With r²SCAN, we obtain for orthorhombic iron monoantimonide (Cmcm, #63) (-2.4% equibiaxial strain in (001)) an average DOS within approximately ±0.4 eV of the Fermi level of 0.675 states/eV per atom and a maximum atom-resolved spin moment of 2.029 Bohr magnetons.
Calculations on monoclinic HfTiNb₂N₄ (P2/m, #10) with PET-MAD-S 1.6 (machine-learned potential) yield a formation enthalpy of -1.6 eV/atom.
With PET-OMat-S (machine-learned potential), we obtain for hexagonal Mg₂Pt (P6₂22, #180) (-1% equibiaxial strain in (101̄0)) a volume of 19 Å^3/atom.
Calculations on monoclinic PtCrO₂ (C2/m, #12) with WC yield an average DOS within approximately ±0.4 eV of the Fermi level of 0.190 states/eV per atom and a maximum atom-resolved spin moment of 2.454 Bohr magnetons.
Calculations on trigonal W₃TaS₄Se₄ (P3m1, #156) (+1.6% equibiaxial strain in (0001)) with LAK yield an average DOS within approximately ±0.4 eV of the Fermi level of 0.180 states/eV per atom.
Calculations on B-tantalum pentoxide (C2/c, #15) (at 2 GPa) with HSE06@PBE yield a theoretical VBM–CBM gap of 5.1 eV. Experiment gives Ta2O5 (phase not stated) at ambient pressure a band gap of 3.9 eV.
With PBE, we obtain for Cd2Hg2ZnTe5 (R3m) (-0.75% biaxial strain in the (0001) plane) a volume of 35 Å^3/atom.
With PET-MAD-S 1.6 (machine-learned potential), we obtain for ZrTiPd2Sn2 (P-4m2) an elastic stiffness c44 of 60.61 GPa, a ν (Hill average) of 0.300, an aggregate compressional wave velocity VP of 4.916 km/s, a transverse sound velocity vt of the polycrystalline aggregate of 2.626 km/s and a Debye temperature from elastic wave velocities of 318.9 K.
With AM05+SOC, we obtain for cubic NaBi₂ (Fd3̄m, #227) (remark: doubtful: the k-mesh, or the interpolation on it, may be too coarse) an average DOS within approximately ±0.2 eV of the Fermi level of 0.516 states/eV per atom.
Calculations on orthorhombic Ni₂GeSi (Pmc2₁, #26) (+3% [100] uniaxial strain, lateral dimensions fixed) with PBEsol yield a mean nearest-neighbor separation of 2.307 Å, a shortest Ge nearest-neighbour distance of 2.332 Å and a distance from Ge to its farthest first-shell neighbor of 2.445 Å.
Calculations on B2 WMo (-4.5% [111] uniaxial strain, lateral dimensions fixed) with PBEsol yield an average DOS within approximately ±0.2 eV of the Fermi level of 0.514 states/eV per atom, an energy difference ΔE with respect to the unstrained lattice of 53.73 meV atom⁻¹ and an applied uniaxial stress (σ > 0 for tension) of -25.88 GPa.
With HSE06@PBE, we obtain for orthorhombic Al₃P₂As (Pmm2, #25) a theoretical VBM–CBM gap of 2.0 eV.